DFT results

Formula  Space group  System  Method  Remark  Result
Si3C2Sn  Cmc21  -  DFT (PBEsol)  -  volume 13.8 Å³/atom
In2GaSb3  P3m1  Zn substituting for In (site 1 of 2), 1 in 8  DFT (PBEsol)  -  substitution energy 0.22 eV
α-Si3N4  P31c  O substituting for N (site 1 of 4), 1 in 16  DFT (PBEsol)  -  substitution energy 1.26 eV
ZrMoS4  P-6m2, No. 187  phosphorus replacing sulfur (next to 3 Mo), 1 in 16  LAK  doubtful: it includes the strain energy of another functional's geometry  substitution energy 1.52 eV
CoAl(11-20) surface  R-3m, No. 166  8.1 Å film  DFT (PBE)  -  net moment 0.36 μB/atom
Cu2ZnHfSe4  I-4, No. 82  indium replacing zinc, 1 in 4  PW91  -  calculated widest gap near the Fermi level 0.616 eV; calculated gap between filled and empty levels 0.000 eV
NiGe  -  thin (001)-oriented layer, about 12 Å thick, with Al for the outermost Ge  DFT (PBEsol)  -  work function 3.99 eV
CsMn2P2(101) surface  I4/mmm, No. 139  7.3 Å film  DFT (PBEsol)  -  density of states within about 0.2 eV of the Fermi level 0.452 states/eV per atom; spin polarisation near the Fermi level -52.26 %; largest spin moment on one atom 2.936 μB
NbTe4(110) surface  P4/mcc, No. 124  9.4 Å film  DFT (PBEsol)  doubtful: it includes the strain energy of another functional's geometry  surface energy 0.24 J/m2
ordered InSb0.75As0.25  P-43m, No. 215  neutral arsenic-site vacancy, 32-atom cell, from the pure elements  DFT (PBEsol)  -  defect formation energy 2.55 eV
ordered Mg0.375Zn0.625O  P3m1, No. 156  gallium replacing zinc (site 5 of 5), 1 in 15  DFT (PBEsol)  -  substitution energy -0.10 eV
Si5C  Imm2, No. 44  neutral carbon-on-silicon antisite (next to 2 C), 30-atom cell, Si-rich  DFT (LDA)  doubtful: it includes the strain energy of another functional's geometry  defect formation energy 2.94 eV
CdSnGe2Te2  R3m, No. 160  neutral tin-on-tellurium antisite (next to 3 Cd), 24-atom cell, from the pure elements  rev-vdW-DF2  -  defect formation energy 1.13 eV
ordered NiGe0.5Si0.5(010) surface  Pmn2_1, No. 31  15.7 Å film  DFT (PBEsol)  -  mean distance to the nearest neighbour 2.299 Å; distance between the film's outermost nuclei 14.86 Å; shortest distance between two atoms 2.243 Å
ordered Sn0.5Si0.5O2(110) surface  C222_1, No. 20  5.3 Å film  DFT (PBE)  -  mean distance to the nearest neighbour 1.712 Å; distance between the film's outermost nuclei 2.980 Å; shortest distance between two atoms 1.619 Å
HfZrC2  P4/mmm  -  DFT (PBE)  -  volume 12.8 Å³/atom
Ti2Sn2MoSe10  C2  -  DFT (LDA)  doubtful: it includes the strain energy of another functional's geometry  energy of formation -0.62 eV/atom
ordered Mg0.8Zn0.2O  I4/mmm, No. 139  -  MACE-MPA-0+D3(BJ) (machine-learned potential)  -  volume 9.5 Å³/atom
ScAl2B5N8  Cm, No. 8  -  DFT (r2SCAN)  doubtful: the cell and its end members may not have kept one structure  energy of mixing from Al3B5N8 and Sc3B5N8 in the Cm structure 141.8 meV/atom
BaCdAsF  P4/nmm  (100) surface, 8.8 Å film  WC  doubtful: it includes the strain energy of another functional's geometry  surface energy 0.63 J/m2
fluorite-type CoSi2  Fm-3m, No. 225  -  DFT (PBE)  -  density of states within about 0.4 eV of the Fermi level 0.351 states/eV per atom
CsICl2  R-3m  (11-20) surface, 6.0 Å film  DFT (PBEsol)  doubtful: it includes the strain energy of another functional's geometry  surface energy 0.05 J/m2
ordered Zr0.8Ti0.2N  R-3m, No. 166  sulfur replacing nitrogen (site 2 of 3), 6.67% S  DFT (PBEsol)  -  density of states within about 0.4 eV of the Fermi level 0.362 states/eV per atom
InYAl2N4  P-42m  C substituting for N, 6.25% C  PBE0@PBE  -  calculated widest gap near the Fermi level 2.902 eV; calculated gap between filled and empty levels 2.902 eV; net spin moment of the cell 1 μB; largest spin moment on one atom 0.231 μB